DFT results

r2SCAN predicts that Ta3N2 (R-3c) has a mass density of 15.45 g/cm³, an energy above the lowest-energy combination of other phases of 101 meV per atom, an E_coh of 7.75 eV per atom and a density of states at the Fermi energy of 0.45 per eV per atom.